Computed values

Crystal, Theory, Remark, Energy of dissociation at 0 K [eV]
Pt(CO)2(PF3)⁻(g) → Pt(CO)2(g) + PF3⁻(g), ωB97M-V//ωB97X-D3(BJ), not checked against measurements, 2.74
O⁺ elimination from TaO(OH)2⁺ in vacuum to yield Ta(OH)2, ωB97M-V//ωB97X-D3(BJ), not checked against measurements; a ground state's spin is unsure, 13.64
the gas-phase dissociation SiHClBr⁺ → SiClBr + H⁺, ωB97M-V//ωB97X-D3(BJ), not checked against measurements, 7.70
gas-phase dissociation CoMe(CO)4⁻ (rearranged) → Co(CO)4⁻ + CH3, ωB97M-V//ωB97X-D3(BJ), not checked against measurements; far from the other functionals; the double hybrid and the other functionals disagree, 0.29
ReO2F⁺ formation from gaseous ReO3F⁺ by neutral loss of O, ωB97M-V//ωB97X-D3(BJ), not checked against measurements, 3.70
the gas-phase dissociation MoCl(NMe2)⁻ → MoCl⁻ + NMe2, ωB97M-V//ωB97X-D3(BJ), not checked against measurements; a ground state's spin is unsure, 2.87
I⁺ elimination from CBr2I⁺ in vacuum to yield CBr2, ωB97M-V//ωB97X-D3(BJ), not checked against measurements, 4.28
gas-phase dissociation InH3(AsH3)⁺ (in loosely held pieces) → InH2(AsH3) + H⁺, ωB97M-V//ωB97X-D3(BJ), not checked against measurements, 9.10